ωB97M-V/C-PCM//B3LYP-D4 predicts that Si–O bond cleavage in SiF3-OSi(OH)F2 (a cluster model of SiO2) by OH⁻ in aqueous solution (explicit solvation by 3 further H2O, 1 mol dm⁻³ etchant, by an associative mechanism) (remark: this method missed its lab check) has a Gibbs energy barrier at 25 °C (largest rise from the reactants or any minimum reached first) of 63.7 kJ/mol and a log10 of the Eyring rate per bond in s⁻¹ (25 °C, 1 mol/L of etchant) of 1.6. ωB97M-V/SMD//B3LYP-D4 gives aqueous-phase oxidation by H2O2 of the Si-H bond in silicon modeled as a Si(SiH3)2F-H cluster (microsolvated by 3 additional H2O, c(etchant) = 1 mol/L, oxidation in multiple steps) (remark: this method missed its lab check) a Gibbs energy barrier at 25 °C (largest rise from the reactants or any minimum reached first) of 105.2 kJ/mol, a log10 of the Eyring rate per bond in s⁻¹ (25 °C, 1 mol/L of etchant) of -5.6 and a log10 of the second-order Eyring rate constant per bond in L mol⁻¹ s⁻¹ (25 °C, dilute limit) of -5.6. ωB97M-V/SMD//B3LYP-D4 predicts that the In-As bond-breaking step in wet etching of InAs (modeled by the In(OH)2(H2O)-AsH2 cluster) by liquid water (pure-water hydrolysis, 3 explicit water molecules added) (remark: this method missed its lab check; the metal has fewer neighbors than in many solids, so may react far more easily than its film; the metal may hold too few waters; ωB97M-V's barriers on metals are below measured ones) has a Gibbs energy barrier at 25 °C (largest rise from the reactants or any minimum reached first) of 98.9 kJ/mol and a log10 of the Eyring rate per bond in s⁻¹ (25 °C, in pure water) of -4.5. ωB97M-V/SMD//B3LYP-D4 predicts that the aqueous cleavage of the In-O bond of In(OH)2(H2O)-OZn(OH)(H2O)2 (a cluster model of an oxide of In, Ga, Zn or Sn, such as IGZO or ITO) by H2O2 (keeping its O-O bond) (with 3 extra explicit water molecules and 1 M etchant, route where the new group first attaches to the metal) (remark: this method missed its lab check; the metal has fewer neighbors than in many solids, so may react far more easily than its film; the metal may hold too few waters; ωB97M-V's barriers on metals are below measured ones; forms with a further bridge, which can be much lower, were left out) has a Gibbs energy barrier at 25 °C (largest rise from the reactants or any minimum reached first) of 43.0 kJ/mol and a log10 of the Eyring rate per bond in s⁻¹ (25 °C, 1 mol/L of etchant) of 5.3.